Calculated properties

PoHgSe2 (C2/m)
functional: HSE06+D3
mean interlayer spacing ⟨d⟩: 3.818 Å